With r²SCAN, we obtain for Be1 V8 [I4/mmm, No. 139] a shear modulus of 34 GPa and a modulus of elasticity of 95 GPa.
With r²SCAN, we obtain for As1 Cs1 Na2 O4 [I-42m, No. 121] a shear modulus of 20 GPa and a modulus of elasticity of 53 GPa.
With r²SCAN, we obtain for Cu2ZnSiSeS3 [Cm] a shear modulus of 36 GPa and a modulus of elasticity of 96 GPa.
Calculations on Fe8 Mg1 Ta3 [P3m1, No. 156] with r²SCAN yield a shear modulus of 96 GPa and a modulus of elasticity of 241 GPa.
Calculations on C4 Ti1 V3 [I4/mmm, No. 139] with r²SCAN yield a shear modulus of 219 GPa and a modulus of elasticity of 530 GPa.
Calculations on Ruddlesden–Popper Ba3Zr2O7 with r²SCAN yield a shear modulus of 70 GPa and a modulus of elasticity of 179 GPa.
Calculations on N3 V1 Zn2 [Cmc2_1, No. 36] with r²SCAN yield a shear modulus of 67 GPa and a modulus of elasticity of 178 GPa.
With r²SCAN, we obtain for Al10 Fe2 Y1 [Cmcm, No. 63] a shear modulus of 76 GPa and a modulus of elasticity of 182 GPa.